A neutral Te vacancy (site 1 of 3) in ZrTaSeTe3 (P3m1) (24-atom cell, from the pure elements) was studied in rVV10, where its defect formation enthalpy ΔH_f equals 1.61 eV.